| Formula | Space group | System | Theory | Remark | Substitutional energy [eV] |
|---|---|---|---|---|---|
| ordered Zr0.75Ti0.25Rh | P4/mmm | Na-on-Zr substitution (Na_Zr) (12-fold site), sublattice concentration 1/12 | MACE-MPA-0 (machine-learned potential) | - | 1.49 |
| MnRh2S4 | I41/amd | Al-on-Rh substitution (Al_Rh), sublattice concentration 1/8 | BEEF-vdW | - | -1.83 |
| Ga3Al3B2P8 | R3m | Se substituting for P (site 1 of 8), 1 in 24 | SCAN+rVV10 | doubtful: it includes the strain energy of another functional's geometry | 0.48 |
| CrTi2NbN4 | P2/m | Mo-on-Nb substitution (Mo_Nb), sublattice concentration 1/4 | HSE | doubtful: it includes the strain energy of another functional's geometry | 1.23 |
| CoNiGe4 | Fmmm | Si-on-Ge substitution (Si_Ge), sublattice concentration 1/16 | PET-OMAD-S (machine-learned potential) | - | -0.27 |
| PtInF6 | C2/m | Sn-on-In substitution (Sn_In), sublattice concentration 1/4 | HSE06+D3(BJ) | doubtful: it relaxed to a cell whose proportions differ from the given one's by over 8% | -0.05 |
| stannite Cu2CdSnSe4 | I-42m | Pb substituting for Cu, 1 in 8 | r²SCAN | - | 1.02 |
| TaSn2SSe5 | P3m1 | Sb-on-Sn substitution (Sb_Sn) (next to 6 Se), sublattice concentration 1/8 | HSE06+D3(BJ) | doubtful: it includes the strain energy of another functional's geometry | 1.10 |
| IrSn | P-3m1 | Ge-on-Ir substitution (Ge_Ir), sublattice concentration 1/18 | PET-OMAD-S (machine-learned potential) | - | 0.36 |
| Cs2Ca2PAs | P4mm | Ag-on-Ca substitution (Ag_Ca), sublattice concentration 1/8 | GGA-PBEsol | - | 2.61 |
| Bi2Se3O10 | C2/c | As-on-Se substitution (As_Se) (3-fold site), sublattice concentration 1/6 | SevenNet-0 (machine-learned potential) | - | -0.39 |
| MgRhGa | P31m | Cd-on-Mg substitution (Cd_Mg), sublattice concentration 1/9 | GGA-PBEsol | - | 0.59 |
| In2AlN2P | Pm | As-on-P substitution (As_P) (next to 4 In), sublattice concentration 1/4 | r²SCAN+SOC | doubtful: it includes the strain energy of another functional's geometry | 0.50 |
| Ca2CoNiN2 | Pmmm | Os-on-Co substitution (Os_Co), sublattice concentration 1/4 | SevenNet-l3i5 (machine-learned potential) | - | 0.70 |
| Sr2V2O7 | C2/m | Nb-on-vanadium substitution (Nb_V), sublattice concentration 1/6 | r²SCAN+rVV10 | - | -0.45 |
| Ta2W3TiC6 | P4mm | N substituting for C (next to 4 Ta and 2 W), 1 in 24 | GGA-PBEsol | - | -0.92 |